Simulation summary

As measured, Sb2Te3 (R-3m) has a thermal conductivity of 1.63 W/(m K) (300 K, p-type).
Task: estimate the Boltzmann equation in r2SCAN+rVV10 result for rhombohedral Sb2Te3 (R-3m).
Answer: share of the lattice thermal conductivity that is tunnelling between modes at 300 K by the Boltzmann equation in r2SCAN 9.71 %, ratio of the lattice thermal conductivity in r2SCAN with dispersion forces at 300 K in the best direction to that in the worst 2.87, lattice thermal conductivity in its worst direction at 300 K by the Boltzmann equation in r2SCAN 0.71 W/(m K), mean width of the phonons, as a share of their frequency, in r2SCAN with dispersion forces at 300 K 3.2 % and mean lattice thermal conductivity at 300 K by the Boltzmann equation in r2SCAN 1.60 W/(m K)

Q: What does Boltzmann equation in r2SCAN+rVV10 give for ordered GaSb0.25As0.75 (P-43m, cubic)?
A: The share of the lattice thermal conductivity that is tunnelling between modes at 300 K by the Boltzmann equation in r2SCAN is 0.62 %, the ratio of the best direction's lattice thermal conductivity to the worst's at 300 K by the Boltzmann equation in r2SCAN is 1.00, the lattice thermal conductivity in its worst direction at 300 K by the Boltzmann equation in r2SCAN is 28.70 W/(m K), the mean width of the phonons, as a share of their frequency, at 300 K by the Boltzmann equation in r2SCAN is 0.58 % and the mean lattice thermal conductivity in r2SCAN with dispersion forces at 300 K is 28.7 W/(m K).

Q: What does r2SCAN meta-GGA give for the (0001) surface of Rh2Cu (P-3m1)?
A: The surface energy is 1.97 J/m2.

Task: estimate the r2SCAN+rVV10 with the gap of HSE06, with independent particles result for SrBi2O4 (C2/m).
Answer: film's extinction coefficient k at 633 nm 0.00 and film's refractive index n at 633 nm 2.23

Q: What does r2SCAN meta-GGA give for Ca2 O6 V1 W1 (P2_1/c, monoclinic)?
A: The formation energy is -2.90 eV/atom.

Task: estimate the r2SCAN+U result for trirutile Cr2TeO6.
Answer: density 5.79 g/cm³ and energy above competing phases -124 meV/atom

Q: What does r2SCAN meta-GGA give for Ca2 Ge3 Pd1 (P6/mmm, hexagonal)?
A: The phonon-limited resistivity at 300 K along the best direction in r2SCAN, with any correction for spin-orbit coupling is 25.20 μΩ cm.

Task: estimate the r2SCAN meta-GGA result for Ga1 Si3 Sr4 (Pmm2, orthorhombic).
Answer: bulk modulus 43 GPa

Q: What does r2SCAN+U give for Ga1 Nb1 O4 (I4_1md, tetragonal)?
A: The shear modulus is 97 GPa and the Young's modulus is 255 GPa.

Q: What does r2SCAN+rVV10 give for the (101) surface of Cu1 K1 Te2 Zn1 (I-4m2, tetragonal) (remark: may be polar)?
A: The surface energy is 0.41 J/m2.

Task: estimate the linear response in r2SCAN result for Lu1 Sn1 Zn1 (P6_3/mmc, hexagonal).
Answer: electron-phonon coupling λ 0.134

Task: estimate the Boltzmann equation in the hybrid HSE06 result for Ca4 O6 Zr1 (R-3c, rhombohedral).
Answer: share of the lattice thermal conductivity that is tunnelling between modes at 300 K by the Boltzmann equation in HSE06 40.06 %, ratio of the lattice thermal conductivity in HSE06 at 300 K in the best direction to that in the worst 1.88, lattice thermal conductivity in HSE06 at 300 K in the worst direction 1.56 W/(m K), mean width of the phonons, as a share of their frequency, in HSE06 at 300 K 6.4 % and mean lattice thermal conductivity at 300 K by the Boltzmann equation in HSE06 2.02 W/(m K)